| Crystal | Case | Functional | Remark | Result |
|---|---|---|---|---|
| amorphous Ga-Zn-O with Ga:Zn = 1:1 | O atom (bonded to 2 Ga and 1 Zn; 2.67 Å from the defect) at an O vacancy (charge +2; the missing O was bonded to 1 Ga and 2 Zn; nearest metals Ga at 2.3 Å, Zn at 2.4 Å, Zn at 2.9 Å, Ga at 2.9 Å and Ga at 3.1 Å) | HSE06 on r²SCAN geometries | such values missed their lab check; a learned potential made the glass | quadrupole coupling C_Q of ¹⁷O 7.03 MHz |
| amorphous mixed oxide of indium, gallium and zinc in the atomic proportions 2:3:1 | O atom (bonded to 1 In, 1 Ga and 1 Zn at 1.82 to 2.05 Å), defect-free, quenched sample 4 | r2SCAN | such values missed their lab check; a learned potential made the glass | quadrupole coupling C_Q of ¹⁷O -5.47 MHz; field-gradient asymmetry η 0.75 |